Simulation summary

compound  case  theory  remark  mean ICOHP of the intact As–Ga back bonds before modification, for surface As bonded to 1 H of the added atoms [eV]  avg. ICOHP (As–Ga back bonds, intact), after modification, surface As bound to 1 added H [eV]
initially bare GaAs(110), after adsorbing 8.9 HCl per nm²  1.35 nm² cell  r2SCAN+rVV10  a rebuilt layer, which a real surface needn't reach; from a provisional projection  -5.00  -5.06